According to LAK on r²SCAN geometries, a Zn atom (bonded to 4 O; 3.87 Å from the defect) at an O vacancy (charge 0; the missing O was bonded to 2 Ga and 1 Zn; nearest metals Ga at 1.5 Å, Ga at 1.6 Å, Zn at 1.6 Å, Zn at 3.7 Å and Ga at 3.8 Å) in a-Ga-Zn-O (cation ratio Ga:Zn = 2:1) (remark: such values missed their lab check; a learned potential made the glass; the sign means little, as η is near 1) has a quadrupole coupling C_Q of ⁶⁷Zn of -20.7 MHz. According to PBEsol at r²SCAN's lattice, Cl on C's site next to P on C's site in 4H-SiC (P63mc) (4H polytype, charge 0, Cs symmetry, local vibrational mode: the highest of 3, mainly a stretch of Si-P, in a phonon gap) (remark: its lab check passed, but had no case like this) has a harmonic wavenumber of 671 cm-1. At the LDA on r²SCAN+rVV10 geometries level, tetragonal-phase (P4mm) PbTiO3(001) with RuO2-terminated SrRuO3(001) top and bottom contacts shorted together (17 cation planes thick, PbO-terminated, cubic perovskite SrRuO3 electrodes strained to the film, abrupt single-domain model, with Ca replacing all outermost cations at the top interface, P pointing toward the top interface) (remark: the same calculation in HSE06 missed its lab check; sensitive to spin; a band edge is near the Fermi level in r2SCAN+rVV10, so carriers may spill into the film) shows an electron barrier (interface that the polarization points away from) of 0.93 eV, an electron barrier (interface that the polarization points toward) of -0.18 eV, a hole barrier (interface that the polarization points away from) of 0.63 eV and a hole barrier (interface that the polarization points toward) of 1.74 eV. At the ωB97M-V//ωB97X-D3(BJ) level, the gas-phase silylation Ni(Me-amd)2 + SiH4 → Ni(Me-amd)(SiH3) + HMe-amd (HMe-amd: N,N'-dimethylacetamidine, Me-amd: N,N'-dimethylacetamidinate) (remark: not checked against measurements; the saddle lies below the separated products; part of the path wasn't followed, so the barrier may be higher) shows an activation enthalpy at 298 K (from separated reactants, singlet path) of 76.2 kJ/mol. According to r²SCAN+rVV10, the reaction O-H* + WF6 → O-WF5* + HF (first ligand exchange) on β-Si3N4(0001) terminated with 6.0 OH and 6.0 NH groups per nm² (in-plane supercell area of 1.50 nm²) has a H-F distance at the transition state (a bond that the reaction forms) of 1.10 Å, a W-O distance at the transition state (a bond that the reaction forms) of 2.01 Å, a O-H distance at the transition state (a bond that the reaction breaks) of 1.28 Å, a W-F distance at the transition state (a bond that the reaction breaks) of 2.29 Å and a lower bound on the transition state's imaginary frequency of 429 cm-1. According to HSE06, a N interstitial defect in ordered In0.25Al0.75P (P-43m, #215) (ordered alloy) (remark: a lower state may be missing; this method missed its lab check on levels) has an emission width at 300 K (hole capture at charge -1) of 0.46 eV. At the r²SCAN+rVV10 level, the reaction H2S(g) → SH* + H* (dissociative adsorption) at two atoms of one trimer (bare As and bare As) on (2×2) reconstruction of clean GaAs(111)B (A = 1.66 nm² per surface cell) (remark: other bonds change too) shows a zero-point correction to the reaction energy (from the separated reactants to the product) of 0.04 eV. According to LAK on r²SCAN+rVV10 geometries, Re-substituted 2H-WSe2 (P63/mmc, 3.12% of W replaced, N_Re = 5.0×10²⁰ cm⁻³) (bulk vdW solid, neutral dopant array, undoped-host lattice parameters from r2SCAN+rVV10, site point group mm2, SOC off) (remark: not checked against measurements; another form is close in energy, and other methods may prefer it) has a shift of the valence band edge on doping (aligned at the host's cores) of -0.023 eV, a spectral weight kept by the valence band edge of 98 %, a share of the valence band edge on Re of 2.6 %, a spin splitting of the valence band edge (minority minus majority) of 0.037 eV, a shift of the conduction band edge on doping (aligned at the host's cores) of 0.003 eV and a spectral weight kept by the conduction band edge of 85 %. According to PBEsol, the band of the bend of SH bonded to three Zn (the higher in wavenumber of 2 such; one mode per cell) at the reacting site before the step S-H* + HfCl4 → S-HfCl3* + HCl on H2S-covered zinc-blende ZnS(110) (one molecule per topmost Zn, degree of dissociation into SH and H equal to 1/3) (in-plane cell area of 1.2 nm²) (remark: not checked against measurements; rough, from few k-points) has an infrared intensity (per cell, summed over both in-plane directions) of 2.4 km/mol. According to CCSD(T)//ωB97X-D3(BJ), the gas-phase dissociative ionization e⁻ + ZnH(OSiMe3) → Zn(OSiMe3) + H⁺ + 2 e⁻ (remark: not checked against measurements) has a thermochemical threshold energy at 0 K of 17.10 eV. According to r²SCAN+rVV10, a free-standing (001) film of 6 cation layers cut from polar orthorhombic (Pca21) ZrO2 (polar axis c, 1×2 cell, with 2 × (OH⁻ added on the positive face and H⁺ added on the negative face), doped with 2 Lu for Zr and 1 O vacancy per 53 Å² cell, dopants in the middle layers) (remark: not checked against measurements; the doped film is only metastable; sensitive to the arrangement of H; the k-mesh can miss a band edge; 4f levels left out) has an ionisation energy (polarization's positive face) of 6.60 eV, an ionisation energy (polarization's negative face) of 7.06 eV, an electron affinity (polarization's positive face) of 2.59 eV, an electron affinity (polarization's negative face) of 3.05 eV and a calculated band gap (counting any surface states) of 4.01 eV. At the transition-state theory on r²SCAN+rVV10 level, one Nb atom adsorbed on θ-TaN(0001) with NH occupying every site of the next N layer (remark: this method missed its lab check on barriers; the adatom is metastable, as it's lower once it enters or rearranges the surface; it has partly or wholly broken a bond of the surface; the program warned about an electronic state; the slab's magnetism may be an artefact; an idealized termination; the prefactor is assumed, and may be tenfold off) shows a rate per path of hopping in the easiest direction (25 °C) of 8.3e-23 s⁻¹, a rate per path of hopping in the easiest direction (100 °C) of 1.1e-15 s⁻¹, a rate per path of hopping in the easiest direction (250 °C) of 1.5e-07 s⁻¹ and a rate per path of hopping in the easiest direction (400 °C) of 0.0050 s⁻¹. According to r²SCAN, the 13 O atoms (those within 4 Å of the defect) at an O vacancy (charge 0; the missing O was bonded to 4 In; nearest metals In at 1.8 Å, In at 1.9 Å, In at 1.9 Å, In at 3.6 Å and In at 3.7 Å) in amorphous 5:1:3 indium-gallium-zinc oxide (remark: not checked against measurements; a learned potential made the glass) has a mean initial-state O 1s binding-energy shift (relative to the same atoms without the defect) of -0.01 eV. At the r²SCAN level, an O atom (bonded to 1 In and 2 Ga; 3.39 Å from the defect) at an O vacancy (charge +2; the missing O was bonded to 2 In and 1 Ga; nearest metals In at 2.3 Å, In at 2.4 Å, Ga at 3.3 Å, In at 3.4 Å and In at 3.6 Å) in a-In-Ga-O (cation ratio In:Ga = 1:1) (remark: such values missed their lab check; a learned potential made the glass) shows a quadrupole coupling C_Q of ¹⁷O of 6.32 MHz and a field-gradient asymmetry η of 0.33. According to PBEsol ΔSCF on r²SCAN geometries, C on N's site next to Y on Al's site in wurtzite AlN (P63mc) (charge +3, atom: Y with 4 N at 2.15 to 2.95 Å and 1 C at 2.42 Å, part of the defect) (remark: such values missed their lab check, which had only other elements; an unsure alignment) has a core-level Y 3d binding-energy shift (relative to Y on Al's site at charge 0) of 1.88 eV. At the r²SCAN molecular dynamics level, the recoil ejection of O from the surface of hydroxylated monoclinic HfO2(-111), with 2.3 terminal OH and 2.3 bridging OH per nm² (kick along the outward normal to the O atom, which has 3 O-Hf bonds to the surface and lies 1.75 Å below the highest atom, 1.31 nm² cell at 0 K) (remark: not checked against measurements) shows an outward kinetic energy left to the O once it has escaped (estimated after a recoil of 10.97 eV) of 0.58 eV and an outward kinetic energy left to the O once it has escaped (estimated after a recoil of 13.84 eV) of 3.51 eV. At the r²SCAN level, an In atom (with a share of the trapped electrons; neighbours O at 2.12, 2.15 and 2.18 Å; nearest metal Zn at 2.76 Å; 1.23 Å from the defect) at an O vacancy (charge 0; the missing O was bonded to 2 In and 1 Zn; nearest metals In at 1.2 Å, In at 2.1 Å, Zn at 2.2 Å, Zn at 3.1 Å and In at 3.4 Å) in a-In-Zn-O (cation ratio In:Zn = 5:1) (remark: such values missed their lab check, which had only other elements; a learned potential made the glass) shows a quadrupole coupling C_Q of ¹¹⁵In of 196 MHz and a field-gradient asymmetry η of 0.14. According to r²SCAN, an O atom (bonded to 2 In and 2 Zn at 1.97 to 2.15 Å) in amorphous 1:1:2 indium-gallium-zinc oxide (defect-free, melt-quenched sample 8) (remark: such values missed their lab check; a learned potential made the glass) has a quadrupole coupling C_Q of ¹⁷O of -2.17 MHz and a field-gradient asymmetry η of 0.51. According to PBEsol on HSE06 geometries, Ca replacing Ga in α-gallium nitride (charge +1, spin 1, about Cs symmetry, nucleus: Ga with 4 N at 1.93 to 1.95 Å, 4.68 Å from the atom with the most spin, mean of 2 alike) (remark: the sign means little, as η is near 1) has a quadrupole coupling eQVzz/h of ⁶⁹Ga of 2.79 MHz. According to PBEsol, an Cl atom replacing Si at the coincident-lattice interface between tetragonal MoSi2(110) and the (001) face of TiN (areal solute density 1/1.06 nm⁻², commensurate 6:12 surface cells, θ = 1.7°, ε(TiN) = 2.7%, -3.8%) (remark: not checked against measurements; an idealized interface, with no sites tried inside the TiN) has a segregation energy from a substitutional site in bulk MoSi2 (negative if bound) (most stable site) of -2.25 eV. At the ωB97M-V/SMD//B3LYP-D4 level, the intermediate in the aqueous oxidation of the Si-Si bond of SiF3-SiH2BH3⁻ (a cluster model of boron-doped silicon) by peracetic acid (3 further explicit waters, etchant at 1 mol/L, multistep oxidation; at this point: adduct) shows a Si-Si Wiberg bond order (bond to the leaving group) of 0.88, an intrinsic atomic orbital charge on the central Si of 1.61 e, an intrinsic atomic orbital charge on the leaving Si of 0.24 e and a Si-O Wiberg bond order (new bond) of 0.48. According to r²SCAN on HSE06 geometries, La replacing Zr next to La replacing Zr in ordered Hf0.5Zr0.5O2 (Pc, #7) (polar orthorhombic phase, Hf and Zr in alternate (001) planes, charge -1, spin 1/2, about C1 symmetry, nucleus: Zr with 7 O at 2.02 to 2.28 Å, 2.12 Å from the atom with the most spin) (remark: this charge is never the stable one; the isotropic part lacks core polarization; in a test radical the isotropic part was over 25% off the all-electron value) has an axial ⁹¹Zr hyperfine coupling b (A∥ = a + 2b) of -0.71 MHz. According to r²SCAN, P on Si's site next to a vacancy of Si in α-quartz SiO2 (P3221) (net spin 1 μB at charge -2 and 0 μB at charge -3, in a metastable form at charge -2) (remark: one charge is never the lowest (negative U); an unsure charge correction; less sure for a partly filled level; this method missed its lab check) has a transition level above valence band (-2/-3) of 3.87 eV and a transition level below conduction band (-2/-3) of 2.74 eV. At the RPBE-D3(0) on r²SCAN+rVV10 geometries level, one S atom on free-standing monolayer 1H-WS2 with one S vacancy in the upper face (remark: barely checked against measurements) shows a binding energy (at its deepest site, against the free atom, positive if bound) of 5.77 eV and an energy relative to an adatom on the pristine sheet (at its deepest site) of -3.91 eV. At the r²SCAN + spin-orbit coupling level, La3Rh4Ge4 (Immm, #71) (r2SCAN-relaxed structure, a < b < c) shows a mean Fermi velocity of 3.72 ×10⁵ m/s. At the r²SCAN-D4/SMD//B3LYP-D4 level, the aqueous-phase reaction in which H2SO5 oxidizes the Ge-H bond of a Ge(SiH3)3-H cluster used to model SiGe (extra explicit H2O: 3, etchant: 1 M and preassociated, oxidation: single-step) (remark: this method missed its lab check) shows a Gibbs energy of the reactant complex relative to the separated reactants (25 °C) of 39.3 kJ/mol, a Gibbs energy of the transition state relative to the separated reactants (Ge-O forms, H-O forms, Ge-H breaks, O-O breaks and 2 H transfers, 25 °C) of 63.0 kJ/mol and a Gibbs energy of the product complex relative to the separated reactants (25 °C) of -349.3 kJ/mol. According to r²SCAN+rVV10, wurtzite ZnO with Sc on 8.33% of the cation sites and compensating vacancies on 4.17% of the cation sites (stress-free, one quasi-random Zn42Sc4O48 cell, uniform polarization reversal through the layered hexagonal structure) (remark: this method missed its lab check; real films switch at far lower fields) has an intrinsic coercive field from the path's steepest slope (forward) of 9.7 MV/cm and an intrinsic coercive field from the path's steepest slope (backward) of 9.9 MV/cm. According to r²SCAN+rVV10, the band of the antisymmetric Si-Cl stretch of Cl bonded to Si (2 modes per cell) at the reacting site after the step O-H* + O-Si(SiCl3)Cl2* → (O)2Si(SiCl3)Cl* + HCl (earlier: Si2Cl6 binds at O-H and loses Cl as HCl; SiCl3 = trichlorosilyl) on a-InGaZnO4 terminated by OH at an areal density of 6.9 nm⁻² (in-plane cell area of 1.2 nm²) (remark: such values missed their lab check in r2SCAN+rVV10; one small patch, and a learned potential made the glass; the product may have lower forms) has a harmonic wavenumber of the band's lowest mode of 568 cm-1 and a harmonic wavenumber of the band's highest mode of 582 cm-1. At the PBE0-D3(BJ)//ωB97X-D3(BJ) level, the gas-phase protolysis Ti(CH3O)2F2 + CH3OH → Ti(CH3O)3F + HF (remark: the same calculation in ωB97M-V missed its lab check on activation energies; the saddle lies below the separated products) shows an activation enthalpy at 298 K (from separated reactants, singlet path) of 14.7 kJ/mol. According to PBEsol on HSE06 geometries, a substitutional Au dopant next to a Na interstitial defect in diamond cubic silicon (Fd-3m, #227) (charge -1, spin 1/2, about C1 symmetry, nucleus: Si with 3 Si at 2.32 to 2.40 Å, 1 Au at 2.46 Å and 1 Na at 2.76 Å, 3.85 Å from the atom with the most spin) has a net spin on the atom (in its Voronoi cell) of 0.067 electrons. At the PBEsol ΔSCF on r²SCAN+rVV10 geometries level, a C atom (in C4H12NSi; bonded to 2 H, N and C; one of 2 alike) of the adsorbed product of the step Ge-H* + SiH2(NEt2)2 → Ge-SiH2(NEt2)* + HNEt2 on Ge(100)-(2×1), with one H on each dimer atom (coverage 0.78 per nm²) (remark: not checked against measurements; the product may have lower forms) shows a core-level C 1s binding-energy shift (relative to C bonded to 2 H, N and C in gaseous SiH2(NEt2)2) of -0.67 eV. At the DD-PBE0 on HSE06 geometries level, Al on In's site next to Zn on In's site in bixbyite In2O3 (Ia-3) (charge 0, spin 1/2, on the In site with 6 O at a mean 2.18 Å and the In site with 6 O at a mean 2.19 Å, about C1 symmetry) (remark: a lower, rearranged state exists) shows a net spin on all the Al atoms of -0.01 electrons, a net spin on all the In atoms of -0.01 electrons, a net spin on all the O atoms of 1.03 electrons and a net spin on all the Zn atoms of 0.00 electrons.